LAK on r²SCAN geometries predicts that an O atom (bonded to 1 In, 1 Ga and 2 Zn; 3.01 Å from the defect) at an O vacancy holding one H (charge -1; as H on metal; the missing O was bonded to 1 In, 1 Ga and 1 Zn; nearest metals Ga at 1.8 Å, Zn at 2.1 Å, In at 2.6 Å, Zn at 2.7 Å and Zn at 3.3 Å) in amorphous InGaZnO4 (remark: such values missed their lab check; a learned potential made the glass; it may ionize in a larger cell; metals trap two of the electrons, and in HSE06 such forms are almost never as stable as charge +1; includes a lasting rearrangement of the glass) has a ¹⁷O quadrupolar coupling constant C_Q of -2.40 MHz.